First-principles data

Compound  Symmetry  Case  Method  Remark  Result
Ti4CN3  R-3m, No. 166  -  PBEsol  -  density of states within about 0.2 eV of the Fermi level 0.353 states/eV per atom
Li4NbO4  I4/m, No. 87  +1.5% axial strain in the [100] direction  PBE  -  density of states within about 0.2 eV of the Fermi level 0.031 states/eV per atom; energy relative to the unstrained cell 0.565 meV/atom; uniaxial stress, positive in tension 1.180 GPa
SnMoSe4  P-6m2, No. 187  -2% (0001) biaxial strain  rev-vdW-DF2  -  density of states within about 0.2 eV of the Fermi level 0.386 states/eV per atom; energy relative to the unstrained cell 6.832 meV/atom; mean in-plane stress, positive in tension -2.527 GPa
HfZr2N3  I4/mmm, No. 139  +1% (100) biaxial strain  PBEsol  doubtful: the k-mesh, or the interpolation on it, may be too coarse  density of states within about 0.2 eV of the Fermi level 0.309 states/eV per atom
HfNb5  P2/m, No. 10  -  r²SCAN  -  density of states within about 0.2 eV of the Fermi level 1.386 states/eV per atom
Ti3IrSi4  Pm, No. 6  -2.25% axial strain in the [100] direction  r2SCAN+D3(BJ)-ATM  -  density of states within about 0.2 eV of the Fermi level 0.546 states/eV per atom; energy relative to the unstrained cell 5.607 meV/atom; uniaxial stress, positive in tension -5.556 GPa
TaGeSi  Fdd2, No. 43  +1.5% axial strain in the [100] direction  r²SCAN  -  density of states within about 0.2 eV of the Fermi level 0.266 states/eV per atom; energy relative to the unstrained cell 3.515 meV/atom; uniaxial stress, positive in tension 4.862 GPa
Ta  Fm-3m  -  PBE  -  density of states within about 0.2 eV of the Fermi level 1.172 states/eV per atom; mean Fermi velocity 5.830 10⁵ m/s